compound	space group	functional	result
AgCuNi4Sn2	No. 160	DFT-PBEsol	average DOS within approximately ±0.2 eV of the Fermi level 0.540 states/eV per atom
Fe7Co	Im-3m	AM05	average DOS within approximately ±0.2 eV of the Fermi level 0.736 states/eV per atom; DOS spin polarization near EF 29.36 %; largest local spin magnetic moment μ_spin 2.448 μ_B